DFT results

| formula | space group | case | experiment | functional | remark | result |
|---|---|---|---|---|---|---|
| monoclinic La2YScO6 | Pm | - | - | MS2 | doubtful: it includes the strain energy of another functional's geometry | formation enthalpy -3.6 eV atom⁻¹ |
| monoclinic AlScTa2O8 | P2 | uniaxial strain ε = +1% along [001] | - | PBE | - | calculated min. direct gap 3.788 eV |
| NiCu | P-6m2 | - | - | MACE-MPA-0 (machine-learned potential) | - | ΔE (vs. P4/mmm phase) -18.65 meV/atom |
| Cd2Zn3Se2Te3 | Cm | - | - | revPBE | - | formation enthalpy -0.5 eV atom⁻¹ |
| orthorhombic BaCo2CN | Fmmm | (001) biaxial strain, ε = -3% | - | PBE | - | atomic volume 17 Å^3/atom |
| BN | F-43m | +2.4% uniaxial strain along [110], other dimensions held | - | r2SCAN | - | strain energy Es 9.664 meV/atom; axial stress under uniaxial loading (tensile positive) 21.32 GPa |
| In2PAs | P-4m2 | - | - | LDA | - | bulk elastic modulus 65 GPa |
| orthorhombic TaMo2 | Fmmm | - | - | revTPSS | - | density of states within about 0.2 eV of the Fermi energy 0.528 states/eV per atom; average vF 7.305 10⁵ m/s |
| HgGeO3 | R32 | - | - | PBEsol | doubtful | density of states within about 0.2 eV of the Fermi energy 0.032 states/eV per atom |
| orthorhombic ordered Hf0.5Ti0.5FeH | Amm2 | - | - | PBE | - | mass per unit volume 9.059 g/cm³; average distance from each atom to its closest neighbor 1.870 Å; lattice parameter a 4.193 Å; lattice parameter b 2.987 Å; c 9.952 Å; ⟨d⟩ from the Hf site to its 2 NNs 2.118 Å |
| InSbS2 | R-3m | - | - | PBEsol | - | atomic volume 24 Å^3/atom |
| cubic ordered HgSe0.25Te0.75 | P-43m | uniaxial strain ε = -1.2% along [111] | - | PBE | without LO-TO splitting | ω_max(Γ) 138 cm^-1 |
| tetragonal Ni5Au3 | I4/mmm | (110) biaxial strain, ε = -3% | - | PBE | - | lattice parameter a 5.493 Å; c 7.054 Å; mass per unit volume 13.83 g/cm³; average distance from each atom to its closest neighbor 2.575 Å; shortest center-to-vertex distance in the Ni coordination polyhedron 2.575 Å; maximum distance from Ni to its first-shell neighbors 2.747 Å |
| cubic perovskite caesium cadmium fluoride | - | uniaxial strain ε = +2.4% along [001] | - | r2SCAN | - | strain energy Es 2.553 meV/atom; axial stress under uniaxial loading (tensile positive) 2.106 GPa |
| monoclinic InGaAl4N6 | Cm | uniaxial strain ε = -2.25% along [100] | - | PBEsol | - | atomic volume 11 Å^3/atom |
| V3BiSb | R-3m | +1% biaxial strain in the (0001) plane | - | PBEsol | - | calculated band-gap energy 0.0 eV |
| tetragonal ordered Hf0.5Ti0.5S2 | I-4m2 | (100) biaxial strain, ε = +0.5% | - | PET-OMat-S (machine-learned potential) | - | atomic volume 23 Å^3/atom |
| FeB-type TiSi | Pnma | +3% biaxial strain in the (001) plane, other dimensions held | - | PET-OMat-S (machine-learned potential) | - | strain energy Es 26.98 meV/atom; ⟨σ∥⟩ (tension positive) 8.997 GPa |
| rock salt tantalum(IV) carbide | - | - | - | MS2 | - | density of states within about 0.2 eV of the Fermi energy 0.302 states/eV per atom; average vF 9.880 10⁵ m/s |
| CoSbS | P213 | -1.6% biaxial strain in the (001) plane | CoSbS (ullmannite type, high-pressure modification, P213): density = 7.08 g/cm³ (298 K, X-ray density) | PBEsol | - | mass per unit volume 7.608 g/cm³; average distance from each atom to its closest neighbor 2.322 Å; shortest center-to-vertex distance in the S coordination polyhedron 2.250 Å; maximum distance from S to its first-shell neighbors 2.512 Å; strain component in the direction normal to (001) 0.669 % |
| rhombohedral ordered Sc0.5Al0.5N | R-3m | (10-10) biaxial strain, ε = -1% | - | PBEsol | - | c 14.53 Å; mass per unit volume 4.324 g/cm³; average distance from each atom to its closest neighbor 2.091 Å; shortest center-to-vertex distance in the N coordination polyhedron 2.064 Å; maximum distance from N to its first-shell neighbors 2.188 Å; strain component in the direction normal to (10-10) 0.540 % |
| tetragonal ordered SrTi0.5Hf0.5O3 | P4/mmm | at p = 1.5 GPa | - | PET-OMat-S (machine-learned potential) | - | atomic volume 13 Å^3/atom |
| ordered WSe0.5Te1.5 | - | ultrathin sheet | - | PBEsol | doubtful | ionisation energy 5.0 eV |
| hexagonal MgSnS2 | P-6m2 | - | - | rev-vdW-DF2 | - | formation enthalpy -0.8 eV atom⁻¹ |